Simulation summary

Within r²SCAN+rVV10//rev-vdW-DF2, cyclo[CH(O)CH2CH2CHCHCH2CH2CH]* → cyclo[CCH2CH2CH(O)CHCH2CH2CH]* + H* on Ru(0001) (remark: the same calculation in rev-vdW-DF2 missed its lab check) is found to have an activation barrier from the adsorbed reactant of 0.14 eV.
Within rev-vdW-DF2, the reaction Mo(CO)(NO)* → Mo(NO)* + CO* on Mo(110) (remark: this method missed its lab check) is found to have an activation barrier from the adsorbed reactant of 1.24 eV.
Within r²SCAN+rVV10//rev-vdW-DF2, the reaction SiClOCH(CH2N(CH3)2)(CH3)* → dmap* + SiCl* on Ni/Si-terminated NiSi(111) (dmap: 1-dimethylamino-2-propoxide) (remark: the same calculation in rev-vdW-DF2 missed its lab check; the saddle has no imaginary mode on a rigid slab; the barrier may be too low, as DFT didn't follow the whole path) is found to have an activation barrier from the adsorbed reactant of 0.22 eV.
the reaction Ir(MeCp)(chd)* → Ir(chd)* + (MeCp)* on Ir(111) (chd: 1,3-cyclohexadiene) was studied in optB88-vdW//rev-vdW-DF2 (remark: the same calculation in rev-vdW-DF2 missed its lab check; the path may rise further; only an estimate, as no saddle converged), where its activation barrier from the adsorbed reactant equals 0.43 eV and its energy of the transition state relative to the gas-phase reactant equals -0.83 eV.
BN_ads → B_ads + N_ads on the (111) surface of rhodium was studied in optB88-vdW//rev-vdW-DF2 (remark: the same calculation in rev-vdW-DF2 missed its lab check), where its activation barrier from the adsorbed reactant equals 1.19 eV.
the reaction Al(CH3)I* → Al(CH3)* + I* on Al/Sc-terminated Al3Sc(111) was studied in RPBE//rev-vdW-DF2, where its activation barrier from the adsorbed reactant equals 0.07 eV.
Within r²SCAN+rVV10//rev-vdW-DF2, the elementary step CH3CHCH2* + * → CH3CHCH* + H* on Mo3Si(110) with Si termination (remark: the same calculation in rev-vdW-DF2 missed its lab check) is found to have an activation barrier from the adsorbed reactant of 0.69 eV and an energy of the transition state relative to the gas-phase reactant of -0.13 eV.
Within r²SCAN+rVV10//rev-vdW-DF2, CH3C(CH3)C(CH3)CH3* dissociation to CH3C(CH2)C(CH3)CH3* + H* over the Ru/Si-terminated CsCl-type RuSi(110) slab (remark: the same calculation in rev-vdW-DF2 missed its lab check) is found to have an activation barrier from the adsorbed reactant of 0.90 eV and an energy of the transition state relative to the gas-phase reactant of 0.00 eV.
Within RPBE//rev-vdW-DF2, CCCHCHO* dissociation to CHCHCC* + O* at the (111) surface of copper is found to have an activation barrier from the adsorbed reactant of 1.95 eV.
the reaction SiN(CH3)2* → N(CH3)2* + Si* on Si/Ti-terminated C54-TiSi2(131) (axes a < b < c) was studied in RPBE//rev-vdW-DF2, where its activation barrier from the adsorbed reactant equals 0.28 eV.
N–Si bond scission of SiN* to N* + Si* over the Al termination of Al3Ta(110) was studied in r²SCAN+rVV10//rev-vdW-DF2 (remark: the same calculation in rev-vdW-DF2 missed its lab check; the top lies below the separated reactants or products), where its activation barrier from the adsorbed reactant equals 0.90 eV.
Within r²SCAN+rVV10//rev-vdW-DF2, the decomposition of adsorbed SiCl4 to adsorbed SiCl3 and adsorbed Cl on the silicon-terminated (10-11) face of hexagonal MoSi2 (remark: the same calculation in rev-vdW-DF2 missed its lab check) is found to have an activation barrier from the adsorbed reactant of 0.92 eV and an energy of the transition state relative to the gas-phase reactant of 0.48 eV.
Within optB88-vdW//rev-vdW-DF2, the reaction TiCpCl3* → Ti(cyclo[CCHCHCHCH])Cl3* + H* on Si-terminated TiSi(210) (axes b < c < a) (remark: the same calculation in rev-vdW-DF2 missed its lab check; the barrier may be too low, as DFT didn't follow the whole path) is found to have an activation barrier from the adsorbed reactant of 1.18 eV and an energy of the transition state relative to the gas-phase reactant of -0.98 eV.
Within rev-vdW-DF2, the reaction RhI* → Rh* + I* on Si-terminated MnP-type RhSi(011) (axes b < a < c) (remark: this method missed its lab check; the top lies below the separated reactants or products) is found to have an activation barrier from the adsorbed reactant of 0.54 eV.
Within r²SCAN+rVV10//rev-vdW-DF2, the reaction Si2H6* → SiH3SiH2* + H* on Si-terminated CoSi2(111) precovered with 3.6 CO per nm² (1.12 nm² cell) (remark: the same calculation in rev-vdW-DF2 missed its lab check on clean surfaces' barriers) is found to have an activation barrier from the adsorbed reactant of 0.47 eV, a reverse activation barrier from the separately adsorbed products of 1.20 eV and an energy of the transition state relative to the gas-phase reactant of 0.08 eV.
decomposition of adsorbed Al(C2H5)3F to adsorbed Al(C2H5)2F and adsorbed C2H5 on Al/Rh-terminated RhAl(110) was studied in RPBE//rev-vdW-DF2 (remark: a bond is so stretched that an adsorbate may be little more than its pieces), where its activation barrier from the adsorbed reactant equals 0.04 eV.